At the PBEsol level, CsAlAsH [P3m1] shows a volume per atom of 24 Å³ per atom.
According to PET-OMat-S (machine-learned potential), XA-type Fe₂NiAl has a G_Hill of 84.34 GPa, a VRH-averaged elastic modulus E of 216.6 GPa, a second-order elastic constant C11 of 223.4 GPa, a second-order elastic constant C12 of 138.9 GPa, a second-order elastic constant C44 of 133.6 GPa and a max. Γ phonon freq. (computed cell) of 339.1 cm-1.
According to LDA, PdPtZn2O4 [R-3m] (2 + 2 superlattice) (remark: doubtful: it includes the strain energy of another functional's geometry) has a formation energy of -1.2 eV per atom.
According to r²SCAN, ZnSe (zinc selenide) has a bulk modulus of 66 GPa. Measurements on it find a bulk modulus of 61.8 GPa.
According to r2SCAN+SOC, V₅Ru intermetallic [Cmmm] (remark: doubtful: it includes the strain energy of another functional's geometry) has a formation energy of -0.3 eV per atom.
According to HSE06, Sc₂SeSF₂ [P4mm] (superlattice, 1/1 stacking) has a ρ_calc of 4.589 g/cm3, an average nearest-neighbor distance of 2.443 Å, a unit-cell edge length a of 3.579 Å, a unit-cell edge length c of 6.751 Å, an average bond length from S to its 13 closest atoms of 2.940 Å and an average bond length from Se to its 13 closest atoms of 2.964 Å.
According to PBEsol, In2BrCl [Pmmm] (3 + 3 superlattice) has a ρ_calc of 4.397 g/cm3, an average nearest-neighbor distance of 3.156 Å, a unit-cell edge length a of 4.502 Å, a b lattice parameter of 6.414 Å, a unit-cell edge length c of 13.53 Å and an average bond length from Br to its 6 closest atoms of 3.231 Å.
According to HSE06, ScZr3P2 [I4mm] has a volume per atom of 18 Å³ per atom.
According to HISS, Sc6Ru4FeCo [P4/mmm] (2 + 2 superlattice) has a calculated bandgap of 0.0 eV.
At the r²SCAN level, PtMn2Ni2 [P4/m] (1 + 1 superlattice) shows a ρ_calc of 10.80 g/cm3, an average nearest-neighbor distance of 2.546 Å, a unit-cell edge length a of 6.138 Å, a unit-cell edge length c of 3.447 Å, an average bond length from Ni to its 12 closest atoms of 2.637 Å and an average bond length from Mn to its 12 closest atoms of 2.653 Å.
At the PBEsol+DMFT level, Ta₅VAu₂ intermetallic [P4̄m2] shows a largest long-lived d-shell local moment in the paramagnetic state of 1.133 μB, a largest instantaneous d-shell moment m_inst of 2.129 μB and a quasiparticle mass enhancement factor m*/m_b of 1.445.
At the r2SCAN+rVV10 level, Pt₂TeSeS₂ [P3m1] (superlattice, 1/1 stacking) shows a calculated bandgap of 0.0 eV.